DFT results

With PBEsol, we obtain for Y- and Mo-codoped o-Hf<sub>0.5</sub>Zr<sub>0.5</sub>O<sub>2</sub> (Pca2₁), Y at 12.5% and Mo at 6.25% of the cation sublattice (no applied stress, one SQS realization with cell contents Hf<sub>13</sub>Zr<sub>13</sub>Y<sub>4</sub>Mo<sub>2</sub>O<sub>64</sub>) (remark: not checked against measurements) a B<sub>VRH</sub> of 182 GPa and a shear modulus (Voigt–Reuss–Hill average) of 91 GPa.

Calculations on polar orthorhombic (Pca21) Hf0.5Zr0.5O2 with Al on 9.38% of the cation sites and V on 9.38% of the cation sites (stress-free, one quasi-random Hf13Zr13Al3V3O64 cell) with PBEsol (remark: not checked against measurements) yield a B<sub>VRH</sub> of 158 GPa and a shear modulus (Voigt–Reuss–Hill average) of 73 GPa.

With PBEsol, we obtain for polar orthorhombic (Pca21) Hf0.5Zr0.5O2 with Ge on 3.12% of the cation sites and Ce on 3.12% of the cation sites (stress-free, one quasi-random Hf15Zr15GeCeO64 cell) (remark: not checked against measurements) a B<sub>VRH</sub> of 205 GPa and a shear modulus (Voigt–Reuss–Hill average) of 101 GPa.

With r2SCAN+rVV10, we obtain for tetragonal (P42/nmc) ZrO2 with Y on 12.5% of the cation sites, Si on 6.25% of the cation sites and compensating vacancies on 3.12% of the O sites (stress-free, one quasi-random Zr26Y4Si2O62 cell) (remark: not checked against measurements; the tetragonal cell is distorted, and is tetragonal only on average) a B<sub>VRH</sub> of 182 GPa and a shear modulus (Voigt–Reuss–Hill average) of 37 GPa.

With HSE06, we obtain for polar orthorhombic (Pca21) Hf0.5Zr0.5O2 with Sc on 9.38% of the cation sites and V on 9.38% of the cation sites (stress-free, one quasi-random Hf13Zr13Sc3V3O64 cell) (remark: not checked against measurements; uncertain, as one strain is very soft) a B<sub>VRH</sub> of 172 GPa and a shear modulus (Voigt–Reuss–Hill average) of 71 GPa.

With r2SCAN+rVV10, we obtain for Sc- and P-codoped o-Hf<sub>0.5</sub>Zr<sub>0.5</sub>O<sub>2</sub> (Pca2₁), Sc at 9.38% and P at 9.38% of the cation sublattice (no applied stress, one SQS realization with cell contents Hf<sub>13</sub>Zr<sub>13</sub>Sc<sub>3</sub>P<sub>3</sub>O<sub>64</sub>) (remark: not checked against measurements) a B<sub>VRH</sub> of 184 GPa and a shear modulus (Voigt–Reuss–Hill average) of 76 GPa.

Calculations on La,Ti-codoped polar orthorhombic (Pca2_1) Hf<sub>0.5</sub>Zr<sub>0.5</sub>O<sub>2</sub> with La on 12.5% and Ti on 6.25% of the cation sites and compensating vacancies on 3.12% of the O sites (no applied stress, one SQS realization with cell contents Hf<sub>13</sub>Zr<sub>13</sub>La<sub>4</sub>Ti<sub>2</sub>O<sub>62</sub>) with LDA (remark: not checked against measurements; the polar phase is strongly distorted) yield a B<sub>VRH</sub> of 179 GPa and a shear modulus (Voigt–Reuss–Hill average) of 79 GPa.

Calculations on Mg- and Ta-codoped o-HfO<sub>2</sub> (Pca2₁), Mg at 3.12% and Ta at 6.25% of the cation sublattice (no applied stress, one SQS realization with cell contents Hf<sub>29</sub>Ta<sub>2</sub>MgO<sub>64</sub>) with LDA (remark: not checked against measurements) yield a B<sub>VRH</sub> of 232 GPa and a shear modulus (Voigt–Reuss–Hill average) of 118 GPa.

With r2SCAN+rVV10, we obtain for the tetragonal (P42/nmc) phase of Hf<sub>0.25</sub>Zr<sub>0.75</sub>O<sub>2</sub> doped with Al on 12.5% of cation sites, with 3.12% of the O sites vacant for charge compensation (no applied stress, one SQS realization with cell contents Zr<sub>21</sub>Hf<sub>7</sub>Al<sub>4</sub>O<sub>62</sub>) (remark: not checked against measurements; the tetragonal cell is distorted, and is tetragonal only on average) a B<sub>VRH</sub> of 207 GPa and a shear modulus (Voigt–Reuss–Hill average) of 87 GPa.

With LDA, we obtain for Si- and Sn-codoped o-HfO<sub>2</sub> (Pca2₁), Si at 6.25% and Sn at 6.25% of the cation sublattice (no applied stress, one SQS realization with cell contents Hf<sub>28</sub>Si<sub>2</sub>Sn<sub>2</sub>O<sub>64</sub>) (remark: not checked against measurements; the polar phase is strongly distorted; uncertain, as one strain is very soft) a B<sub>VRH</sub> of 180 GPa and a shear modulus (Voigt–Reuss–Hill average) of 75 GPa.